Computed values

α-cristobalite SiO2(101) with 4.9 single silanols per nm², reaction O-GaMe2* + NH3 → O-GaMe(NH2)* + CH4 (co-reactant's ligand exchange; following O-H* + GaMe3 → O-GaMe2* + CH4; the grafted Ga is bonded to one O and one OH of the surface), 1.63 nm² cell | rev-vdW-DF2//r²SCAN+rVV10 (remark: r2SCAN+rVV10 missed its lab check on barriers) | ΔE‡ (from the adsorbed state) 1.24 eV | transition-state energy relative to the separated reactants 0.28 eV | E$_b$,rev referenced to the adsorbed products 0.77 eV
(2×1) Si(100) with H on every dimer atom, one each, etch step (*Si)SiCl3 + HCl(g) → *SiH + SiCl4(g) (HCl breaking the last Si-Si back bond; once the site has reacted with 2 HCl), 1.18 nm² supercell | ωB97M-V//r²SCAN+rVV10 (remark: r2SCAN+rVV10 missed its lab check on barriers; a lower path may exist; other bonds change too) | barrier height measured from the adsorbed state 2.53 eV | transition-state energy relative to the separated reactants 2.35 eV | reverse barrier height referenced to the adsorbed products 1.88 eV